Simulation summary

transition-state theory on optB88-vdW//r2SCAN+rVV10 predicts that the reaction O-H* + HfCp(OMe)3 → O-Hf(OMe)3* + CpH (HfCp(OMe)3 = (cyclopentadienyl)trimethoxohafnium) on methylated a-SiO2 slab modeling SiOCH, bearing 2.8 Si-CH3 groups and 1.4 OH groups per nm² (1.45 nm² cell, gas at 10 Pa) (remark: r2SCAN+rVV10 missed its lab check on sticking probabilities; one patch of a glass that a learned potential made; the slab may have a lower form; with estimated vibrations) has a log10(k/s⁻¹) from the adsorbed state at 250 °C of 5.8.
transition-state theory on optB88-vdW//r2SCAN+rVV10 predicts that the reaction Mo(NtBu)2(NMe2)2 → Mo(NtBu)2(NMe2)* + NMe2* (Mo(NtBu)2(NMe2)2 = bis(tert-butylimido)bis(dimethylamido)molybdenum) at a full inhibitor layer of pyridine (bound by pyridine → C5H4N* + ½ H2; 4.7 per nm²), less one molecule per cell, on clean W(110) (1.48 nm² cell, gas at 10 Pa) (remark: not checked against measurements; from a constrained structure, not a true saddle; with estimated vibrations) has a log10(k/s⁻¹) from the adsorbed state at 250 °C of -19.5.
transition-state theory on HSE06-D3(BJ)//r2SCAN+rVV10 predicts that the reaction PH3 → PH2* + H* on OH-terminated amorphous Al2O3 (7.2 OH nm⁻²) (1.11 nm² cell, gas at 10 Pa) (remark: r2SCAN+rVV10 missed its lab check on sticking probabilities; includes a surface proton's move; one patch of a glass that a learned potential made; the slab has a lower form; with estimated vibrations) has a log10(k/s⁻¹) from the adsorbed state at 250 °C of -10.6.
transition-state theory on HSE06-D3(BJ)//r2SCAN+rVV10 gives the reaction O-[C5H13O2Si]* + Ru(EtCp)2 → O-Ru(EtCp)* + [C5H13O2Si]EtCp* (Ru(EtCp)2 = bis(ethylcyclopentadienyl)ruthenium) at a full inhibitor layer of trimethoxy(propyl)silane (bound by Si(nPr)(OMe)3 + H* → SiC5H13O2* + CH4O; 2.5 per nm²), less one molecule per cell, on OH-terminated amorphous HfO2 (6.7 OH nm⁻²) (1.19 nm² cell, gas at 10 Pa) (remark: not checked against measurements; from a constrained structure, not a true saddle; one patch of a glass that a learned potential made; with estimated vibrations) a log10(k/s⁻¹) from the adsorbed state at 250 °C of -46.1.